Computed values

At the r2SCAN+D3(BJ)-ATM level, the Sc4ZrZn(110) surface (P4/mmm, no. 123) (4.5 Å thin film) shows an E_vac − EF of 3.17 eV.
At the HSE06 level, MnPt2Pd6 (C2/m, no. 12) (remark: not the ground state) shows a total magnetic moment per atom of 0.82 Bohr magnetons per atom.
According to MS-PBEl, Pb substituting for Al in Sr3Al2As4 (C2/c) (1 in 8) has a total spin moment per cell of 0.997 Bohr magnetons and a maximum spin magnetic moment on a single atom of 0.105 Bohr magnetons.
According to GAM, the BaAgSb(100) surface (I41md, no. 109) (4.7 Å thin film) has a valence band maximum below the vacuum level of 2.43 eV.
According to r2SCAN+D3(BJ), a neutral O interstitial in Zn3Se2Te (P3m1) (48-atom cell, from the pure elements) has a formation enthalpy of -0.34 eV.
At the SevenNet-0 (machine-learned potential) level, Li2TlAsS4 (I-42m, no. 121) (remark: doubtful: it relaxed to a cell whose proportions differ from the given one's by over 8%) shows a second-order elastic constant C44 of 8.16 GPa, a ν_VRH of 0.342, a speed of sound (longitudinal, polycrystalline) of 2.928 km s⁻¹, a vt (polycrystal) of 1.436 km s⁻¹ and an elastic-constant Debye temperature TD of 168.9 K.
According to PBEsol, the ordered Mg0.25Hg0.75S0.75Se0.25(11-20) surface (R3m, no. 160) (8.3 Å thin film) has a valence band maximum below the vacuum level of 5.67 eV.
According to PBEsol+DMFT, RuCrP2 (Pmc21, no. 26) has a largest local d moment surviving at long times in the paramagnet of 0.710 Bohr magnetons, a largest instantaneous d-shell magnetic moment of 2.028 Bohr magnetons and a quasi-particle mass in units of the bare band mass of 1.663.
At the HSE06 level, a neutral Cu vacancy (next to 7 Ag and 5 Cu) in Ag6Cu5Al (Amm2) (36-atom cell) shows a density of electronic states g(E) within roughly 0.4 eV on either side of the Fermi level of 0.253 states/eV per atom.
At the MGGAC level, a neutral Mg vacancy (next to 4 S) in Mg2Cd2S3Se (Cm) (32-atom cell) shows a total spin moment per cell of 1.949 Bohr magnetons and a maximum spin magnetic moment on a single atom of 0.366 Bohr magnetons.
At the r2SCAN+rVV10 level, Pt substituting for Pd (next to 6 Sn and 3 Y) in YPdSn (P31m) (1 in 9) shows a substitution energy of -0.46 eV.
At the HSE06 level, BaCaZnS3 (Cmcm, no. 63) shows a calculated largest energy gap near the Fermi level of 3.174 eV and a calculated energy gap between occupied and unoccupied states of 3.174 eV.
At the r2SCAN level, ordered W0.5Mo0.5Al5 (P312, no. 149) shows an a of 4.868 Å and a lattice parameter c of 8.820 Å.
According to HISS, Hf5Si3 (P63/mcm, no. 193) has a density of electronic states g(E) within roughly 0.4 eV on either side of the Fermi level of 0.341 states/eV per atom.
According to HSE06, the neutral Cu vacancy in Ca2MgCu2 (P-3m1, no. 164) (simulation box of 30 atoms) has a density of electronic states g(E) within roughly 0.4 eV on either side of the Fermi level of 0.544 states/eV per atom.
At the SG4 level, the Li2SrSe2(11-20) surface (P-3m1, no. 164) (10.7 Å thin film) shows a surface formation energy of 0.58 J m⁻².